When K2AgRhF6 (space group Cc) is calculated with PBEsol, the magnetic moment is 0.00 μB per atom.

We ran PBE on LuAsO4 (space group Cmcm) and found that its magnetic moment is 0.00 μB per atom.

We ran r2SCAN+rVV10 on Fe2SiSe4 (space group Pnma) and found that its magnetic moment is 0.00 μB per atom.

We ran r²SCAN on Sr3Bi2Mn2O9 (space group Fmm2) (remark: the magnetic order is undecided) and found that its magnetic moment is 0.47 μB per atom.

When Cs2SnAs2 (space group Ibam) is calculated with r²SCAN, the magnetic moment is 0.00 μB per atom.

We ran r2SCAN+U on RbCr2F6 (space group P2_1/c) (remark: the magnetic order is undecided) and found that its magnetic moment is 0.78 μB per atom.

When HgFeF6 (space group P-1) is calculated with r2SCAN+U+rVV10, the magnetic moment is 0.00 μB per atom.

We ran PBE on CsBi2F7 (space group P63/mmc) and found that its magnetic moment is 0.00 μB per atom.

We ran HSE06 on Na2CaSbH (space group P4/mmm) and found that its magnetic moment is 0.00 μB per atom.

We ran r2SCAN+U on Na2UF6 (space group P21/c) (remark: the magnetic order is undecided) and found that its magnetic moment is 0.22 μB per atom.

We ran HSE06+D3 on BiGaO3 (space group R3c) and found that its magnetic moment is 0.00 μB per atom.

We ran r²SCAN on NaNbN2 (space group I4_1/amd) and found that its magnetic moment is 0.00 μB per atom.

When SrNpS2 (space group R-3m) is calculated with r²SCAN, the magnetic moment is 0.00 μB per atom.

When BaRh2B2 (space group I4/mmm) is calculated with PBE, the magnetic moment is 0.00 μB per atom.

When half-Heusler ScPtSn is calculated with r²SCAN, the magnetic moment is 0.00 μB per atom.

When KLiBeF4 (space group P6_3) is calculated with r²SCAN, the magnetic moment is 0.00 μB per atom.

When Ti2Ta6O11 (space group P-3m1) is calculated with PBE, the magnetic moment is 0.00 μB per atom.

When Hf4Os7Ge6 (space group Im-3m) is calculated with PBE, the magnetic moment is 0.00 μB per atom.

When LiMg2Si (space group Fm-3m) is calculated with HSE06, the magnetic moment is 0.00 μB per atom.

When KNaO (space group C2/c) is calculated with HSE06, the magnetic moment is 0.00 μB per atom.

When HBr2 (space group P-1) is calculated with HSE06+D3, the magnetic moment is 0.00 μB per atom.

We ran PBE on CsCr3Se3S2 (space group P2_1/m) and found that its magnetic moment is 0.00 μB per atom.

When NH4SF3 (space group C2/m) is calculated with r2SCAN+D4, the magnetic moment is 0.00 μB per atom.

We ran r2SCAN+U on Li4Co3CrO8 (space group R-3m) and found that its magnetic moment is 0.00 μB per atom.

We ran r2SCAN+rVV10 on TlLuZr3S8 (space group Cm) and found that its magnetic moment is 0.00 μB per atom.

When NiFe4S4 (space group Cmcm) is calculated with r2SCAN+rVV10, the magnetic moment is 0.36 μB per atom.

When KAu2SbP2 (space group C2/c) is calculated with r2SCAN+rVV10, the magnetic moment is 0.00 μB per atom.

We ran PBE on Na2SrSn4 (space group Cmcm) and found that its magnetic moment is 0.00 μB per atom.

When TbThN2F (space group P3m1) is calculated with r²SCAN (remark: 4f moments left out), the magnetic moment is 0.00 μB per atom.

We ran r2SCAN+rVV10 on BiInTe3 (space group P3m1) and found that its magnetic moment is 0.00 μB per atom.

When cubic cesium tin tribromide (space group Pm-3m) is calculated with r²SCAN, the magnetic moment is 0.00 μB per atom.

When Ti2Ta3SiC4 (space group P63/mmc) is calculated with PBE, the magnetic moment is 0.00 μB per atom.